Simulation summary

PET-MAD-S 1.6+D3(BJ) (machine-learned potential) predicts that an atomically thin sheet of Sn₃SiS₄Se₄ (remark: doubtful: the cell and its end members may not have kept one structure) has a mixing energy relative to isostructural SiSSe and SnSSe sheets of 34.58 meV per atom.